DFT results

ZnGaAsS(11-20) surface in R3m, No. 160; r²SCAN+rVV10; surface energy σ 0.73 J m-2
Ba3CrSe5 in P63/mcm, (0001) surface; r²SCAN; surface energy σ 0.53 J m-2
tetragonal thallium monoselenide(310) surface; r²SCAN; surface energy σ 0.26 J m-2
RhCu2Ga7(110) surface in P4/mnc, No. 128; r²SCAN; surface energy σ 0.92 J m-2
Cd2Sn2SbAs3(20-1) surface in C2, No. 5; r²SCAN+rVV10; surface energy σ 0.70 J m-2
RbAg2AsS4(301) surface in I-42m, No. 121; r²SCAN+rVV10; surface energy σ 0.37 J m-2
B2 ScAl(100) surface; r²SCAN; surface energy σ 1.61 J m-2
Co5B2P(001) surface in I4/mcm, No. 140; r²SCAN; surface energy σ 1.81 J m-2
LaAg2Sb2(111) surface in Cmcm, No. 63; r²SCAN+rVV10; surface energy σ 0.99 J m-2
InTeS(001) surface in P21, No. 4; r²SCAN+rVV10; surface energy σ 0.15 J m-2
wolframite-type scandium niobate(010) surface; r²SCAN; surface energy σ 0.96 J m-2
Zr2RhAl3(02-21) surface in R-3m, No. 166; r²SCAN; surface energy σ 1.81 J m-2
La2Sc2O(100) surface in P4/mmm, No. 123; r²SCAN; surface energy σ 1.09 J m-2
rock-salt lanthanum bismuthide(100) surface; r²SCAN; surface energy σ 0.51 J m-2
FeB-type HfB in Pnma, (211) surface; GGA-PBEsol; surface energy σ 2.84 J m-2
chrysoberyl (beryllium aluminate), (210) slab; r²SCAN; surface energy σ 2.16 J m-2